{"formula": "YInO3 (yttrium indium oxide)", "sg": "R32, #155", "case": "neutral Va_In, 30-atom cell, from the pure elements", "xc": "WC", "remark": "doubtful: it includes the strain energy of another functional's geometry", "defect formation enthalpy ΔH_f [eV]": 8.58}